Formula; Symmetry; System; Theory; Result
Ni5Cu3; R-3m; -; SevenNet-0 (machine-learned potential); "polycrystalline shear modulus in the Voigt-Reuss-Hill approximation 62.96 GPa; Young's modulus (Voigt–Reuss–Hill average) 169.4 GPa; c11 282.9 GPa; c12 142.4 GPa; c13 119.1 GPa; c33 317.1 GPa"
FrKNaSb; P-3m1; -; r2SCAN; "polycrystalline shear modulus in the Voigt-Reuss-Hill approximation 7.45 GPa; Young's modulus (Voigt–Reuss–Hill average) 18.27 GPa; c11 27.74 GPa; c12 8.26 GPa; c13 7.24 GPa"
VMn; Imma; -; PET-OMat-S (machine-learned potential); "polycrystalline shear modulus in the Voigt-Reuss-Hill approximation 99.56 GPa; Young's modulus (Voigt–Reuss–Hill average) 257.3 GPa; ν_H 0.292; v_L (polycrystal) 6.772 km s⁻¹; v_t (polycrystal) 3.670 km s⁻¹; Debye characteristic temperature from elastic data 534.1 K"
Al7NP6; I-4m2; -; PET-MAD-S 1.6+D3(BJ) (machine-learned potential); "polycrystalline shear modulus in the Voigt-Reuss-Hill approximation 54.93 GPa; Young's modulus (Voigt–Reuss–Hill average) 137.6 GPa; c11 175.4 GPa; c12 35.83 GPa; c13 69.25 GPa; c33 133.0 GPa"
InGaAl5Sb7; R3m; -; PET-OMAD-S (machine-learned potential); "polycrystalline shear modulus in the Voigt-Reuss-Hill approximation 26.92 GPa; Young's modulus (Voigt–Reuss–Hill average) 68.18 GPa; c11 90.08 GPa; c12 30.90 GPa; c13 25.06 GPa; c33 95.84 GPa"
CaPbTe2; P4/mmm; -; SG4; "polycrystalline shear modulus in the Voigt-Reuss-Hill approximation 23.93 GPa; Young's modulus (Voigt–Reuss–Hill average) 60.68 GPa; c11 75.96 GPa; c12 45.08 GPa; c13 9.19 GPa"
TaW6Ru; P4/mmm; -; SevenNet-0 (machine-learned potential); "polycrystalline shear modulus in the Voigt-Reuss-Hill approximation 29.61 GPa; Young's modulus (Voigt–Reuss–Hill average) 85.95 GPa; c11 351.6 GPa; c12 266.5 GPa; c13 272.8 GPa; c33 333.0 GPa"
Cs2TiClBr5; I4mm; -; r2SCAN; "polycrystalline shear modulus in the Voigt-Reuss-Hill approximation 6.47 GPa; Young's modulus (Voigt–Reuss–Hill average) 16.43 GPa; c11 21.30 GPa; c12 5.06 GPa; c13 8.84 GPa"
W2Mn4GeSi; P4/mmm; -; PET-OMat-S (machine-learned potential); "polycrystalline shear modulus in the Voigt-Reuss-Hill approximation 105.4 GPa; Young's modulus (Voigt–Reuss–Hill average) 278.1 GPa; c11 396.5 GPa; c12 198.7 GPa; c13 165.0 GPa; c33 455.6 GPa"
TlRbLa2O4; P-6m2; -; MACE-MPA-0 (machine-learned potential); "polycrystalline shear modulus in the Voigt-Reuss-Hill approximation 21.67 GPa; Young's modulus (Voigt–Reuss–Hill average) 58.54 GPa; c11 122.0 GPa; c12 72.46 GPa; c13 28.38 GPa; c33 101.3 GPa"
ScInSe3; R3m; -; PET-OMAD-S+D3(BJ) (machine-learned potential); "polycrystalline shear modulus in the Voigt-Reuss-Hill approximation 19.26 GPa; Young's modulus (Voigt–Reuss–Hill average) 50.88 GPa; c11 78.21 GPa; c12 33.69 GPa; c13 30.70 GPa; c33 80.16 GPa"
MnFe9CoPt; I4/mmm; 100% unlike-species pairs, I4/mmm ordering; MACE-MPA-0 (machine-learned potential); "polycrystalline shear modulus in the Voigt-Reuss-Hill approximation 72.33 GPa; Young's modulus (Voigt–Reuss–Hill average) 191.2 GPa; highest Gamma-point phonon wavenumber of the calculated cell 266.9 cm-1; energy difference ΔE with respect to the P4mm ordered configuration 14.04 meV per atom; ν_H 0.322; v_L (polycrystal) 5.460 km s⁻¹"
WMo6; C2/m; -; PET-OMat-S (machine-learned potential); "polycrystalline shear modulus in the Voigt-Reuss-Hill approximation 115.9 GPa; Young's modulus (Voigt–Reuss–Hill average) 301.7 GPa; ν_H 0.302; v_L (polycrystal) 5.993 km s⁻¹; v_t (polycrystal) 3.192 km s⁻¹; Debye characteristic temperature from elastic data 422.8 K"
LiTiRhSn; F-43m; -; PET-OMat-S (machine-learned potential); "polycrystalline shear modulus in the Voigt-Reuss-Hill approximation 58.88 GPa; Young's modulus (Voigt–Reuss–Hill average) 153.3 GPa; c11 179.0 GPa; c12 104.4 GPa; c44 80.00 GPa; ν_H 0.302"
Mg3ZnIn2P2N8; P1; -; PET-OMat-S (machine-learned potential); "polycrystalline shear modulus in the Voigt-Reuss-Hill approximation 79.67 GPa; Young's modulus (Voigt–Reuss–Hill average) 201.3 GPa; ν_H 0.264; v_L (polycrystal) 7.315 km s⁻¹; v_t (polycrystal) 4.146 km s⁻¹; Debye characteristic temperature from elastic data 597.3 K"
La2PbZrO6; R3; -; SevenNet-0 (machine-learned potential); "polycrystalline shear modulus in the Voigt-Reuss-Hill approximation 31.84 GPa; Young's modulus (Voigt–Reuss–Hill average) 85.46 GPa; c11 174.3 GPa; c12 107.5 GPa; c13 62.70 GPa; c33 85.48 GPa"
La2Lu2In2O; I4/mmm; -; MACE-MPA-0 (machine-learned potential); "polycrystalline shear modulus in the Voigt-Reuss-Hill approximation 28.98 GPa; Young's modulus (Voigt–Reuss–Hill average) 74.53 GPa; c11 94.39 GPa; c12 51.37 GPa; c13 34.91 GPa; c33 92.36 GPa"
Cu2HgSnS2Te2; C2; -; PET-OMat-S (machine-learned potential); "polycrystalline shear modulus in the Voigt-Reuss-Hill approximation 21.17 GPa; Young's modulus (Voigt–Reuss–Hill average) 55.80 GPa; ν_H 0.318; v_L (polycrystal) 3.615 km s⁻¹; v_t (polycrystal) 1.867 km s⁻¹; Debye characteristic temperature from elastic data 209.6 K"
LaMgPO; R-3m; -; MACE-MPA-0 (machine-learned potential); "polycrystalline shear modulus in the Voigt-Reuss-Hill approximation 48.80 GPa; Young's modulus (Voigt–Reuss–Hill average) 124.5 GPa; c11 138.1 GPa; c12 64.23 GPa; c13 58.90 GPa; c33 198.2 GPa"
In3Ga2P3Sb2; Imm2; -; SevenNet-0 (machine-learned potential); "polycrystalline shear modulus in the Voigt-Reuss-Hill approximation 18.08 GPa; Young's modulus (Voigt–Reuss–Hill average) 48.07 GPa; ν_H 0.330; empirically predicted hardness H_V 2.730 GPa; v_L (polycrystal) 3.790 km s⁻¹; v_t (polycrystal) 1.911 km s⁻¹"
Mn2Co3Ni5; P4/mmm; -; MACE-MPA-0 (machine-learned potential); "polycrystalline shear modulus in the Voigt-Reuss-Hill approximation 98.46 GPa; Young's modulus (Voigt–Reuss–Hill average) 244.3 GPa; c11 290.8 GPa; c12 29.96 GPa; c13 124.4 GPa; c33 298.8 GPa"
KAlTe2; C2/c; -; PBEsol; "polycrystalline shear modulus in the Voigt-Reuss-Hill approximation 6.68 GPa; Young's modulus (Voigt–Reuss–Hill average) 17.32 GPa; ν_H 0.296; v_L (polycrystal) 2.480 km s⁻¹; v_t (polycrystal) 1.334 km s⁻¹"
CaTcF6; Fm-3m; -; PET-MAD-S 1.6 (machine-learned potential); "polycrystalline shear modulus in the Voigt-Reuss-Hill approximation 22.04 GPa; Young's modulus (Voigt–Reuss–Hill average) 58.90 GPa; total energy with respect to the P312 structure -6.28 meV per atom; ν_H 0.337"
In7P2As2Sb3; R3m; -; MACE-MPA-0 (machine-learned potential); "polycrystalline shear modulus in the Voigt-Reuss-Hill approximation 18.41 GPa; Young's modulus (Voigt–Reuss–Hill average) 48.90 GPa; c11 78.98 GPa; c12 35.24 GPa; c13 29.97 GPa; c33 79.01 GPa"